[B1WC] Mg2 Na1 P2 Rb1 (P4mm): computed energy gap = 2.05 eV
[r²SCAN] Ti6In2P (P-62m): theoretical density = 5.747 g cm⁻³, ⟨dNN⟩ = 2.606 angstrom, cell parameter a = 7.241 angstrom, c = 3.486 angstrom, average distance from the In site to its 9 nearest neighbors = 2.863 angstrom